methylated a-SiO2 (SiOCH model) with 2.8 Si-CH3 and 1.4 OH per nm², reaction BuPO3H2 → O2P(OH)Bu* + H* (by O-H scission, opening one of the surface's Si-O bonds; BuPO3H2 = butylphosphonic acid), slab cell with a surface area of 1.45 nm² | r2SCAN+rVV10 (remark: one patch of a glass that a learned potential made; the slab may have a lower form) | dTS(H–O) of the bond formed in the reaction: 1.04 angstrom | dTS(O–Si) of the bond formed in the reaction: 1.77 angstrom | dTS(O–H) of the bond cleaved in the reaction: 1.49 angstrom | dTS(O–Si) of the bond cleaved in the reaction: 2.07 angstrom | lower bound on the imaginary frequency of the transition state: 73 1/cm